{"compound": "Ti2InN MAX phase", "system": "(10-12) surface", "method": "r²SCAN+rVV10", "surface energy [J/m2]": 2.0}
{"compound": "monoclinic AlSbO4", "space_group": "No. 13", "system": "(010) surface", "method": "r²SCAN+rVV10", "surface energy [J/m2]": 1.8}
{"compound": "Heusler LuPd2In", "space_group": "No. 225", "system": "(331) surface", "method": "r²SCAN", "surface energy [J/m2]": 1.4}
{"compound": "marcasite-type OsP2", "space_group": "No. 58", "system": "(110) surface", "method": "r²SCAN", "surface energy [J/m2]": 2.1}
{"compound": "WOSe3", "space_group": "C2/c", "system": "(010) surface", "method": "r²SCAN+rVV10", "surface energy [J/m2]": 0.1}
{"compound": "tetragonal ZrVSe", "space_group": "No. 139", "system": "(001) surface", "method": "r²SCAN+rVV10", "surface energy [J/m2]": 1.2}
{"compound": "Ca2Pd3Ge", "space_group": "R-3m", "system": "(10-11) surface", "method": "r²SCAN", "surface energy [J/m2]": 1.1}
{"compound": "tetragonal ZrGa2Al", "space_group": "No. 139", "system": "(114) surface", "method": "r²SCAN", "surface energy [J/m2]": 1.2}
{"compound": "tetragonal LaIrGa", "space_group": "No. 129", "system": "(001) surface", "method": "r²SCAN", "surface energy [J/m2]": 0.5}
{"compound": "trigonal LiMgCl3", "space_group": "No. 162", "system": "(0001) surface", "method": "r²SCAN+rVV10", "surface energy [J/m2]": 0.0}
{"compound": "RaNiPdSi2", "space_group": "Pbcm", "system": "(001) surface, another cut, no spin", "method": "r²SCAN+rVV10", "surface energy [J/m2]": 1.1}
{"compound": "cubic Sr3Ir4Sn4", "space_group": "No. 217", "system": "(100) surface", "method": "r²SCAN+rVV10", "surface energy [J/m2]": 1.5}
{"compound": "half-Heusler LaPdBi", "system": "(100) surface, terminated at a different atomic plane", "method": "r²SCAN+rVV10", "remark": "may be polar", "surface energy [J/m2]": 1.0}
{"compound": "orthorhombic ErPt", "space_group": "No. 63", "system": "(111) surface", "method": "r²SCAN", "surface energy [J/m2]": 1.2}
{"compound": "tetragonal Cs3W2Co4As6", "space_group": "No. 139", "system": "(001) surface, terminated at a different atomic plane", "method": "r²SCAN", "surface energy [J/m2]": 0.6}
{"compound": "orthorhombic BeInF3", "space_group": "No. 61", "system": "(001) surface", "method": "r²SCAN+rVV10", "surface energy [J/m2]": 0.3}